DFT results

eta2-AlCu in C2/m, Ga substituting for Al (next to 3 Al and 8 Cu), 20% Ga; PBE+D3(BJ); density of electronic states g(E) within roughly 0.4 eV on either side of the Fermi level 0.209 states/eV per atom
ordered Ba$_{0.5}$Sr$_{0.25}$Ca$_{0.25}$SnO$_3$ in I4/mmm, no. 139; GGA-PBEsol (remark: doubtful: it includes the strain energy of another functional's geometry); heat of formation -2.26 eV per atom
Mg3Zn2O5 in R-3m, neutral Zn vacancy, 40-atom cell; HSE03; calculated widest band gap in the vicinity of the Fermi level 4.228 eV; calculated occupied-unoccupied gap 0.000 eV; net spin magnetization integrated over the cell 2 μB; largest on-site spin moment 0.235 μB
Co$_2$NiSi$_6$ in I4/mmm, no. 139; r²SCAN; density of electronic states g(E) within roughly 0.2 eV on either side of the Fermi level 0.228 states/eV per atom
HfN (hafnium nitride) in P6$_3$/mmc, no. 194, (10$\bar{1}$0)-oriented surface, 8.2 Å thick film; vdW-DF2 (remark: doubtful: it includes the strain energy of another functional's geometry); surface energy σ 1.74 J m⁻²
FeCuSrO3(010) slab in Amm2, #38, film 3.9 angstroms in thickness; GGA-PBE; work function Φ 3.86 eV
TiSiC$_2$ in P6$_3$mc, no. 186; GGA-PBEsol; unit cell dimension a 3.221 Å; unit-cell edge length c 10.29 Å
Pd3Cu in I4/mmm, neutral Pd vacancy (site 1 of 2), 32-atom cell; LDA (remark: doubtful); density of electronic states g(E) within roughly 0.4 eV on either side of the Fermi level 1.036 states/eV per atom